First-principles data

compound  symmetry  case  functional  result  measured
CdZn4O5  I-4m2  -  DD-RSH-CAM with spin-orbit coupling  theoretical bandgap energy 2.90 eV  -
CaLa2Sb2  I4/mmm, No. 139  (114) surface plane  r²SCAN+rVV10  surface energy σ 0.74 J/m^2  -
calcium cyanamide  R-3m, No. 166  -  HSE06  theoretical minimum direct band gap 5.64 eV  -
Li6TlSn3  P21/m  -  G0W0 from r²SCAN  G0W0 electron lifetime at 2 eV 8.4 fs; mean free path for inelastic scattering of 2 eV electrons at the G0W0 level 5.0 nm; mean free path for inelastic scattering of 5 eV electrons at the G0W0 level 1.1 nm; G0W0 quasiparticle lifetime of holes 2 eV below the Fermi level 4.9 fs; inelastic mean free path (IMFP) of 2 eV holes from G₀W₀ 2.1 nm  -
sodium thallide  Cmcm, No. 63  (101) surface plane  r²SCAN+rVV10  surface energy σ 0.42 J/m^2  -
RbH2I3O9  P1, No. 1  (01-1) surface plane  r²SCAN+rVV10  surface energy σ 0.42 J/m^2  -
tantala  C2, No. 5  -  r²SCAN with independent particles and HSE06's gap  reciprocal dispersive power 27.8; spread in the absorption edge across light polarizations 0.09 eV; ε∞ (IPA) 5.19; maximum theoretical power conversion efficiency (PCE) of a solar absorber layer 500 nm thick 0.0 %; optical absorption coefficient α at 589 nm 0.00 per μm  Ta2O5 (phase not stated): electronic permittivity = 4.84 (from refractive index squared)
Y4Se3S  I4/mmm, No. 139  -  r2SCAN  root-mean-square band velocity at EF 7.80 10⁵ m/s; intraband plasma frequency for a-axis polarisation 6.19 eV; b-axis plasma frequency 6.19 eV; c-axis plasma frequency 4.50 eV  -
Cu2B2Se3S  C2  -  r2SCAN  bulk modulus K 103 GPa  -
silver(I) carbonate  P21/m, No. 11  -  HSE06  theoretical minimum direct band gap 2.64 eV  -
Pb2ZrTiO6  I4mm  -  r²SCAN with the gap of HSE06, with independent particles  thin-film extinction coefficient (k) at λ = 633 nm 0.00; thin-film refractive index (n) at λ = 633 nm 2.45  -
Cu3Ga3Te4Se2  C2, No. 5  (40-1) surface plane  r²SCAN+rVV10  surface energy σ 0.56 J/m^2  -
Ni4Pt7  P-1, No. 2  -  r2SCAN  theoretical bandgap energy 0.00 eV  -
corundum-type V2O3  R-3c  -  harmonic phonons in HSE06 (with PBEsol+U's Born charges)  average phonon frequency (HSE06) 391 cm^-1; vibrational zero-point energy (ZPE) with the HSE06 hybrid functional 72.8 meV per atom; phonon ω_min over cell-doubling q (HSE06, < 0 if imaginary) 134 cm^-1; highest phonon wavenumber from the HSE06 hybrid functional 722 cm^-1; per-axis RMS thermal displacement of V atoms at 0 K from HSE06 0.0369 Å; ⟨F⟩_V (HSE06) 296 N/m  -
HfVO4  C2/m, No. 12  -  HSE06  phonon mean-free-path at a normalised accumulated thermal conductivity of 0.5 at 300 K (Peierls–Boltzmann equation, HSE06) 53.7 nm; four-phonon scattering fraction for heat-carrying phonons at 300 K (BTE, HSE06) 7.9 %  -
Sr2LaAgF8  I4/mmm  -  HSE06  theoretical minimum direct band gap 5.61 eV  -
ScRuP  Pnma  -  r2SCAN  V/N 15.0 Å³/atom  -
Ti4TaN4  I4/m  -  r²SCAN+DMFT at 600 K with no U on the anions, paramagnetic, from the conductivity under 0.5 eV  effective plasma frequency ωp from the DMFT optical spectral weight below 0.5 eV 4.26 eV  -
β-gallium(III) oxide  C2/m, No. 12  -  r2SCAN  m*_DOS,e 0.26 m₀; valence-band DOS effective mass 7.57 m₀; closest approach in energy of the next band to the lowest conduction band in the vicinity of the CBM 3.26 eV; lightest principal electron mass 0.26 m₀; maximum directional electron effective mass 0.27 m₀; energy separation between the CBM and the opposite-spin conduction band edge 0.00 eV  electron mass = 0.284 m_e (β, single crystal, 300 K, isotropic, no detectable anisotropy, n-type, optical Hall effect)
tribasic sodium phosphate  Pmn21, No. 31  -  r2SCAN  V/N 13.5 Å³/atom  -
Sc3CO2  Immm, No. 71  (010) surface plane  r2SCAN  workfunction 1.65 eV  -
Mg5Au4Bi  P4/mmm, No. 123  -  r²SCAN, with independent particles  thin-film extinction coefficient (k) at λ = 193 nm 1.56; thin-film refractive index (n) at λ = 193 nm 0.96  -
BeCdSn2As4  I-42m  -  r²SCAN+rVV10  V/N 24.7 Å³/atom  -
lithium aluminum telluride  I-42d, No. 122  -  derived from first-order quasi-harmonic phonons in HSE06 (with r²SCAN's k-mesh correction)  HSE06 mismatch in average coefficient of linear thermal expansion at 300 K against a target of 17 × 10⁻⁶/K 5.82 ×10⁻⁶ K⁻¹  -